[r2SCAN] monoclinic Bi5O2S5 (C2/m, no. 12): bulk modulus = 45 GPa
[r2SCAN+rVV10] kesterite Cu2ZnSiS4 (I-4): bulk modulus = 91 GPa
[r2SCAN] Ba6Ni5O15 (R32): bulk modulus = 109 GPa
[r2SCAN] LaZn5 (P6/mmm): bulk modulus = 81 GPa
[r2SCAN+rVV10] orthorhombic inverse perovskite Sr3SiO: bulk modulus = 52 GPa
[r2SCAN] monoclinic Th(TeO3)2 (P21/c, no. 14): bulk modulus = 46 GPa
[r2SCAN] hexagonal Sc4TaN5 (P63/mmc, no. 194): bulk modulus = 244 GPa
[r2SCAN] hexagonal ZrRuSi (P-62m, no. 189): bulk modulus = 203 GPa
[r2SCAN] Hf2ZrN4 (Pnma): bulk modulus = 239 GPa
[r2SCAN] rhombohedral Sr2Cu15Zn2 (R-3m, no. 166): bulk modulus = 101 GPa
[r2SCAN+rVV10] Ca3Ni2Sn7 (Cmmm): bulk modulus = 64 GPa
[r2SCAN] ThCo2Ge2 (I4/mmm): bulk modulus = 143 GPa
[r2SCAN] monoclinic MnTaO4 (P21/c, no. 14): bulk modulus = 212 GPa
[r2SCAN] tetragonal Dy3MgMn4Si4 (P4mm, no. 99): bulk modulus = 81 GPa
[r2SCAN] orthorhombic Ba7Al4Ge9 (Fmm2, no. 42): bulk modulus = 41 GPa
[r2SCAN] Ta3W5 (R-3m): bulk modulus = 272 GPa
[r2SCAN] rhombohedral CdIrF6 (R-3, no. 148): bulk modulus = 29 GPa
[r2SCAN] monoclinic Ca2FeSbO6 (P21/m, no. 11): bulk modulus = 165 GPa
[r2SCAN] Ca3WO6 (R-3): bulk modulus = 119 GPa
[r2SCAN] Y3Ni2Ga7 (Cmmm): bulk modulus = 94 GPa
[r2SCAN] tetragonal ThOS (P4/nmm, no. 129): bulk modulus = 144 GPa; vs experimental value: bulk modulus = 201 GPa
[r2SCAN] monoclinic PrPd3Sb2 (C2/m, no. 12): bulk modulus = 113 GPa
[r2SCAN] tetragonal Fe3Co4Al (P4/mmm, no. 123): bulk modulus = 203 GPa
[r2SCAN+rVV10] HfTa2Te6 (C2/m): bulk modulus = 31 GPa
[r2SCAN] tetragonal NdFe2Ge2 (I4/mmm, no. 139): bulk modulus = 107 GPa
[r2SCAN] tetragonal MgBeTe2 (I-42d, no. 122): bulk modulus = 47 GPa
[r2SCAN] hexagonal Cs2S2O6 (P63mc, no. 186): bulk modulus = 15 GPa; vs experimental value: Cs2S2O6 (hexagonal): bulk modulus = 14.97 GPa (293 K, adiabatic, Hill average of single-crystal constants, optical)
[r2SCAN] tetragonal Li2MgIn8 (P4/mmm, no. 123): bulk modulus = 40 GPa
[r2SCAN+rVV10] tetragonal Cu3TaSe4 (I-42m, no. 121): bulk modulus = 75 GPa
[r2SCAN+rVV10] orthorhombic BaAu2SiSe4 (I222, no. 23): bulk modulus = 35 GPa
[r2SCAN] monoclinic TiO2 (P21/m, no. 11): bulk modulus = 175 GPa; vs experimental value: TiO2 (phase not stated): bulk modulus = 214 GPa
[r2SCAN] cubic VAl12 (Im-3, no. 204): bulk modulus = 90 GPa